{"compound": "BaLa2Nb2O9", "space_group": "I4/mmm, #139", "method": "r²SCAN+D3(BJ)", "remark": "doubtful", "hole effective mass (harmonic mean over directions) [m₀]": 2.271}
{"compound": "Si3Ge5O16", "space_group": "P1", "system": "at 6 GPa", "method": "r2SCAN", "remark": "doubtful", "hole effective mass (harmonic mean over directions) [m₀]": 3.918}
{"compound": "Hf2O8TiZr", "space_group": "Pm, #6", "method": "r2SCAN", "hole effective mass (harmonic mean over directions) [m₀]": 2.777}
{"compound": "GaAl4As5", "space_group": "I-4m2", "system": "-1% uniaxial strain along [110]", "method": "r²SCAN+rVV10", "hole effective mass (harmonic mean over directions) [m₀]": 0.269}
{"compound": "AgF4Sb", "space_group": "Pmn2_1, #31", "method": "AM05", "remark": "doubtful", "hole effective mass (harmonic mean over directions) [m₀]": 5.573}
{"compound": "CdHg3Mg4S2Se6", "space_group": "Cm, #8", "method": "r2SCAN", "hole effective mass (harmonic mean over directions) [m₀]": 0.273}
{"compound": "C6H9N5Pd", "space_group": "P-1, #2", "method": "r²SCAN+rVV10", "remark": "doubtful", "hole effective mass (harmonic mean over directions) [m₀]": 4.138}
{"compound": "Al2Se3", "space_group": "Pna2_1, #33", "system": "uniaxially strained by -0.8% along [100]", "method": "PBEsol", "hole effective mass (harmonic mean over directions) [m₀]": 0.320, "strain energy E_s [meV atom⁻¹]": 0.447, "uniaxial stress σ (positive in tension) [GPa]": -0.777}
{"compound": "INaO2", "space_group": "C2/c, #15", "method": "r2SCAN", "hole effective mass (harmonic mean over directions) [m₀]": 3.511, "median energy of optical excitations [eV]": 5.869}
{"compound": "O2Sn", "space_group": "P6_222, #180", "method": "HSE06", "remark": "doubtful", "hole effective mass (harmonic mean over directions) [m₀]": 8.441}
{"compound": "HfO6SnZr", "space_group": "P3m1, #156", "method": "r²SCAN+rVV10", "hole effective mass (harmonic mean over directions) [m₀]": 0.957}
{"compound": "Li2NbTe4V", "space_group": "P-6m2, #187", "method": "r2SCAN", "remark": "doubtful: the gap is so narrow that the bands may be inverted", "hole effective mass (harmonic mean over directions) [m₀]": 1.126}
{"compound": "Ge3N8Si3", "space_group": "R3, #146", "method": "PBEsol", "remark": "doubtful", "hole effective mass (harmonic mean over directions) [m₀]": 1.428}
{"compound": "In2SSe", "space_group": "P-6m2, #187", "method": "r²SCAN+D3(BJ)", "hole effective mass (harmonic mean over directions) [m₀]": 0.285}
{"compound": "O7Pb3Sn2", "space_group": "R-3c, #167", "method": "r2SCAN", "hole effective mass (harmonic mean over directions) [m₀]": 3.178}
{"compound": "C8H6O2", "space_group": "P2_1/c, #14", "method": "TASK", "remark": "doubtful", "hole effective mass (harmonic mean over directions) [m₀]": 5.241}
{"compound": "Br", "space_group": "C2/m, #12", "method": "r2SCAN", "remark": "doubtful", "hole effective mass (harmonic mean over directions) [m₀]": 0.549}
{"compound": "Li2NaS6Y3", "space_group": "C2/m, #12", "method": "r²SCAN+SOC", "hole effective mass (harmonic mean over directions) [m₀]": 1.041}
{"compound": "AlH5Na2", "space_group": "P4/mmm, #123", "method": "r²SCAN+rVV10", "hole effective mass (harmonic mean over directions) [m₀]": 0.901, "median energy of optical excitations [eV]": 7.617}
{"compound": "At2ClY", "space_group": "R3m, #160", "system": "keeping the LaClAt2 lattice", "method": "r²SCAN+rVV10", "hole effective mass (harmonic mean over directions) [m₀]": 0.544}
{"compound": "C7H10O5", "space_group": "P1, #1", "method": "GAM", "remark": "doubtful", "hole effective mass (harmonic mean over directions) [m₀]": 6.961}
{"compound": "Ca2SrTe3", "space_group": "P-3m1, #164", "method": "SCAN", "hole effective mass (harmonic mean over directions) [m₀]": 0.356, "median energy of optical excitations [eV]": 5.355}
{"compound": "F6GeSr", "space_group": "Fm-3m, #225", "method": "rev-vdW-DF2", "remark": "doubtful", "hole effective mass (harmonic mean over directions) [m₀]": 6.494}
{"compound": "LiGeBiSe3", "space_group": "P3m1", "method": "rev-vdW-DF2", "hole effective mass (harmonic mean over directions) [m₀]": 0.762, "Voigt–Reuss–Hill shear modulus [GPa]": 23.12, "Young's modulus E in the Hill approximation [GPa]": 58.31, "elastic stiffness c11 [GPa]": 83.24, "elastic stiffness c12 [GPa]": 26.19}